Calculated properties

MACE-MPA-0 (machine-learned potential) run on Ru3PtGeSi3 in P4mm, (110) surface, 6.3 Å film finished: surface energy per unit area = 1.02 J/m²
PET-OMat-S (machine-learned potential) run on Mg2Sc3Ag3 in C2/m, neutral Ag vacancy (14-fold site), 32-atom cell, from the pure elements finished: formation energy E_f = 1.33 eV
r²SCAN run on BaTlSb in #186 finished: theoretical lowest direct band-gap energy E_dir = 1.311 eV
GGA-PBEsol run on Sr₃TiFe₂O₉ in #164, Ru incorporated on the Fe sublattice (RuFe), 1 out of 6 finished: density of states within about 0.4 eV of the Fermi energy = 0.301 states/eV per atom, near-E_F spin polarization = -4.61 %, total spin magnetic moment of the cell = 18.37 Bohr magnetons, largest on-site spin moment = 2.833 Bohr magnetons